First-principles data

At the r2SCAN level, CuPtAsS₂ (space group Cmc2₁, no. 36) shows a mass density of 7.55 g/cm³, a decomposition energy (negative if stable) of -46 meV/atom, a cohesive energy (E_coh) of 4.15 eV/atom and a Fermi-level density of states of 0.04 per eV per atom. Experimentally, CuPtAsS2 (daomanite, Ama2) has a density of 7.57 g/cm³.
At the r2SCAN+rVV10 level, Y₃GaO₆ (space group Cmc2₁, no. 36) shows an enthalpy of formation of -3.5 eV/atom.
At the r2SCAN+rVV10 level, Rb₂ZnGeTe₄ (space group I4̄2m, no. 121) shows a compression modulus of 22 GPa.
At the HSE06 level, Y₂AlVO₆ (space group P2₁/c, no. 14) shows a computed E_g (direct) of 2.55 eV.